| compound | space group | case | theory | result |
|---|---|---|---|---|
| Cs3NaPd2H4 | No. 63 | gap: HSE06, wavelength: 589, thickness: 500 | an independent-particle absorption spectrum (r2SCAN, shifted to HSE06's gap) | theoretical offset of the absorption edge above Eg 0.19 eV; polarization anisotropy of the absorption onset 0.90 eV; α at λ = 589 nm 12.84 per μm; maximum theoretical power conversion efficiency (PCE) of a solar absorber layer 500 nm thick 27.0 %; refractive index at 589 nm 2.56; birefringence Δn at 589 nm 0.886 |
| rhombohedral BiAlO3 | - | gap: HSE06, wavelength: 589, thickness: 500 | an independent-particle absorption spectrum (r2SCAN+D4, shifted to HSE06's gap) | theoretical offset of the absorption edge above Eg 0.01 eV; polarization anisotropy of the absorption onset 0.00 eV; α at λ = 589 nm 0.00 per μm; maximum theoretical power conversion efficiency (PCE) of a solar absorber layer 500 nm thick 0.0 %; refractive index at 589 nm 2.37; birefringence Δn at 589 nm 0.059 |
| ScVCl2F4 | No. 1 | gap: own, wavelength: 589, thickness: 500 | r2SCAN+U | theoretical offset of the absorption edge above Eg 0.16 eV; theoretical Kane energy at the minimum direct band gap 0.01 eV; α at λ = 589 nm 0.00 per μm; maximum theoretical power conversion efficiency (PCE) of a solar absorber layer 500 nm thick 10.7 %; refractive index at 589 nm 1.86; birefringence Δn at 589 nm 0.200 |
| Lu3TeS2Br3 | No. 11 | gap: HSE06, wavelength: 589, thickness: 500 | an independent-particle absorption spectrum (r2SCAN+D4, shifted to HSE06's gap) | theoretical offset of the absorption edge above Eg 0.52 eV; polarization anisotropy of the absorption onset 0.98 eV; α at λ = 589 nm 0.00 per μm; maximum theoretical power conversion efficiency (PCE) of a solar absorber layer 500 nm thick 8.2 %; refractive index at 589 nm 2.36; birefringence Δn at 589 nm 0.266 |
| LiCaP | Pnma | gap: HSE06, wavelength: 589, thickness: 500 | an independent-particle absorption spectrum (r2SCAN, shifted to HSE06's gap) | theoretical offset of the absorption edge above Eg 0.51 eV; polarization anisotropy of the absorption onset 0.42 eV; α at λ = 589 nm 0.02 per μm; maximum theoretical power conversion efficiency (PCE) of a solar absorber layer 500 nm thick 11.4 %; refractive index at 589 nm 3.00; birefringence Δn at 589 nm 0.034 |
| Y2Te3 | Pnma | gap: HSE06, wavelength: 589, thickness: 500 | an independent-particle absorption spectrum (r2SCAN+rVV10, shifted to HSE06's gap) | theoretical offset of the absorption edge above Eg 0.60 eV; polarization anisotropy of the absorption onset 0.16 eV; α at λ = 589 nm 13.24 per μm; maximum theoretical power conversion efficiency (PCE) of a solar absorber layer 500 nm thick 12.8 %; refractive index at 589 nm 3.51; birefringence Δn at 589 nm 0.119 |
| AlSn2PO6 | No. 163 | gap: HSE06, wavelength: 589, thickness: 500 | an independent-particle absorption spectrum (r2SCAN+rVV10, shifted to HSE06's gap) | theoretical offset of the absorption edge above Eg 1.73 eV; polarization anisotropy of the absorption onset 0.26 eV; α at λ = 589 nm 0.00 per μm; maximum theoretical power conversion efficiency (PCE) of a solar absorber layer 500 nm thick 0.1 % |
| NaLi2MoF6 | No. 146 | gap: HSE06, wavelength: 589, thickness: 500 | an independent-particle absorption spectrum (r2SCAN+U, shifted to HSE06's gap) | theoretical offset of the absorption edge above Eg 0.87 eV; α at λ = 589 nm 0.00 per μm; maximum theoretical power conversion efficiency (PCE) of a solar absorber layer 500 nm thick 0.0 %; refractive index at 589 nm 1.50; birefringence Δn at 589 nm 0.005; Abbe no. 67.2 |
| Cs2LiBiF6 | No. 225 | gap: HSE06, wavelength: 589, thickness: 500 | an independent-particle absorption spectrum (r2SCAN, shifted to HSE06's gap) | theoretical offset of the absorption edge above Eg 0.57 eV; polarization anisotropy of the absorption onset 0.00 eV; α at λ = 589 nm 0.00 per μm; maximum theoretical power conversion efficiency (PCE) of a solar absorber layer 500 nm thick 0.0 %; refractive index at 589 nm 1.65; birefringence Δn at 589 nm 0.000 |